Calculated properties

When F trapped at a vacancy of W in WSi2 (space group I4/mmm) (F next to 1 Si) is calculated with PBEsol on rescaled r²SCAN geometries (remark: not checked against measurements), the interstitial F–vacancy binding energy without zero-point correction (positive = attractive) is 4.47 eV and the E_b(F–vacancy) for interstitial F (positive = bound, incl. r²SCAN ZPE) is 4.48 eV.
We ran PBEsol on rescaled r²SCAN geometries on the bound F–vacancy pair, with the vacancy on the Ti site, in Ti2AlC (space group P63/mmc, #194) (3-fold Ti-coordinated F, one Al atom transferred from the Al to the Ti sublattice) (remark: not checked against measurements; the lone vacancy reconstructs, with one Al atom moved from its own site to a site of Ti) and found that its interstitial F–vacancy binding energy without zero-point correction (positive = attractive) is 1.78 eV and its E_b(F–vacancy) for interstitial F (positive = bound, incl. r²SCAN ZPE) is 1.76 eV.